Zr5NbN6 (P-6m2) by SevenNet-l3i5 (machine-learned potential) -> minimum optical phonon frequency ω_min at the Γ point (imaginary modes negative) 76.45 cm-1
ordered Hg0.5Cd0.5S (Cm, #8) by Stillinger-Weber (force field) -> minimum optical phonon frequency ω_min at the Γ point (imaginary modes negative) 64.96 cm-1